Calculated properties

Task: estimate the r2SCAN result for GaN (wurtzite), Ca content 8.33% and Zr content 8.33% of cation sites (zero stress, single Ga₄₀Ca₄Zr₄N₄₈ SQS, monodomain state) (remark: not checked against measurements).
Answer: elastic stiffness coefficient c11 (Voigt notation) 294 GPa, elastic stiffness coefficient c12 (Voigt notation) 129 GPa, elastic stiffness coefficient c13 (Voigt notation) 106 GPa, elastic stiffness coefficient c33 (Voigt notation) 294 GPa and elastic stiffness coefficient c44 (Voigt notation) 79 GPa

Task: estimate the a collision-limit estimate on ωB97M-V//PBE0-D3(BJ) result for the gas-phase reaction PH2(NiPr2) → PH2 + NiPr2 (remark: not checked against measurements).
Answer: common logarithm of an upper bound on the high-pressure-limit rate constant in s⁻¹ at 200 °C -10.9, common logarithm of an upper bound on the high-pressure-limit rate constant in s⁻¹ at 300 °C -5.6 and common logarithm of an upper bound on the high-pressure-limit rate constant in s⁻¹ at 400 °C -2.0

Q: What does r2SCAN ΔSCF on r2SCAN+rVV10 geometries give for a C atom (in a molecule with no bond to the surface; bonded to 2 H and 2 C; C-C 1.53 Å) of intact adsorbed BuPO3H2 on α-cristobalite SiO₂(101) surface with 4.9 single silanol groups per nm² (adsorbed at a surface density of 0.61 × 10¹⁴ per cm²) (remark: not checked against measurements)?
A: The core-level C 1s binding-energy shift (relative to C bonded to 2 H and 2 C in gaseous BuPO3H2, 1.52 and 1.53 Å from its heavy neighbours) is -0.10 eV, the initial-state part of the C 1s shift (relative to C bonded to 2 H and 2 C in gaseous BuPO3H2, 1.52 and 1.53 Å from its heavy neighbours) is 0.37 eV and the final-state (screening) part of the C 1s shift (relative to C bonded to 2 H and 2 C in gaseous BuPO3H2, 1.52 and 1.53 Å from its heavy neighbours) is -0.47 eV.

Task: estimate the ωB97M-V//ωB97X-D3(BJ) result for Cl⁺ elimination from CdCl₂⁺ in vacuum to yield CdCl (remark: not checked against measurements).
Answer: 0 K dissociation energy 5.60 eV